At the r2SCAN level, a nearest-neighbor Ti$_{\mathrm{Hf}}$–O$_{\mathrm{i}}$ pair in monoclinic hafnium dioxide (defect charge -2, O site with CN = 3, host d(O–Hf) = 2.04–2.14 Å) (remark: such values missed their lab check) shows an O 1s ΔBE (initial state, defective minus perfect crystal, 2-atom average at 3.8 Å from the defect center) of -0.57 eV, an initial-state O 1s BE shift vs. pristine bulk (one atom, 4.0 Å from defect center) of -0.64 eV, an initial-state O 1s core-level binding-energy shift relative to the perfect crystal (single atom 4.2 Å from the defect center, lower value of the 2 inequivalent sites at that distance) of -0.61 eV, an O 1s BE(defective) − BE(pristine), initial state only, single atom, higher-valued of 2 kinds of site at 4.2 Å from the defect centre of -0.10 eV, an initial-state O 1s BE shift vs. pristine bulk (one atom, 4.5 Å from defect center) of 0.04 eV and an initial-state O 1s BE shift vs. pristine bulk (one atom, 5.3 Å from defect center) of -0.22 eV.
At the r2SCAN level, Cl on O's site next to Cl on O's site in alpha-Al2O3 (space group R-3c) (charge 0) (remark: such values missed their lab check) shows an initial-state O 1s BE shift vs. pristine bulk (one atom, 1.9 Å from defect center) of 0.14 eV, an initial-state O 1s core-level binding-energy shift relative to the perfect crystal (single atom 2.3 Å from the defect center, lower value of the 2 inequivalent sites at that distance) of -0.88 eV, an O 1s BE(defective) − BE(pristine), initial state only, single atom, higher-valued of 2 kinds of site at 2.3 Å from the defect centre of 0.10 eV, an initial-state O 1s BE shift vs. pristine bulk (one atom, 2.4 Å from defect center) of 0.08 eV, an initial-state O 1s core-level binding-energy shift relative to the perfect crystal (single atom 3.9 Å from the defect center, lower value of the 2 inequivalent sites at that distance) of -0.76 eV and an O 1s BE(defective) − BE(pristine), initial state only, single atom, higher-valued of 2 kinds of site at 3.9 Å from the defect centre of -0.70 eV.
According to r2SCAN, a nearest-neighbor Ga$_{\mathrm{Hf}}$–V$_{\mathrm{O}}$ pair in monoclinic HfZrO$_{4}$ (HZO) (space group Pc, no. 7) (polar orthorhombic, layer-by-layer Hf/Zr ordering on (001), defect charge +1, O site (nearest neighbors: 2 Hf at 2.04–2.14 Å, 1 Zr at 2.17 Å)) (remark: such values missed their lab check) has an initial-state O 1s BE shift vs. pristine bulk (one atom, 3.1 Å from defect center) of -0.18 eV, an initial-state O 1s BE shift vs. pristine bulk (one atom, 3.2 Å from defect center) of 0.31 eV, an initial-state O 1s core-level binding-energy shift relative to the perfect crystal (single atom 3.4 Å from the defect center, lower value of the 2 inequivalent sites at that distance) of 0.13 eV, an O 1s BE(defective) − BE(pristine), initial state only, single atom, higher-valued of 2 kinds of site at 3.4 Å from the defect centre of 0.21 eV, an initial-state O 1s BE shift vs. pristine bulk (one atom, 3.5 Å from defect center) of 0.57 eV and an initial-state O 1s BE shift vs. pristine bulk (one atom, 3.7 Å from defect center) of 0.15 eV.
At the r2SCAN level, a nearest-neighbor P$_{\mathrm{Si}}$–O$_{\mathrm{i}}$ pair in alpha-quartz silicon dioxide (space group P3$_{2}$21, no. 154) (charge state -1) (remark: such values missed their lab check) shows an initial-state O 1s BE shift vs. pristine bulk (one atom, 3.0 Å from defect center) of -1.41 eV, an initial-state O 1s BE shift vs. pristine bulk (one atom, 3.2 Å from defect center) of -0.77 eV, an initial-state O 1s BE shift vs. pristine bulk (one atom, 3.3 Å from defect center) of -0.85 eV, an initial-state O 1s BE shift vs. pristine bulk (one atom, 3.6 Å from defect center) of -0.96 eV and an initial-state O 1s BE shift vs. pristine bulk (one atom, 3.7 Å from defect center) of -1.83 eV.